compound; symmetry; functional; mean atomic volume [A^3/atom]
KSrBiHfO6; F-43m, no. 216; DFT-r2SCAN; 14
Zr23S32; P1, no. 1; DFT-r2SCAN; 20
Ta3SiC2; P6_3/mmc, no. 194; DFT-r2SCAN; 13
Lu12CoTa3O28; C2, no. 5; PBE0; 13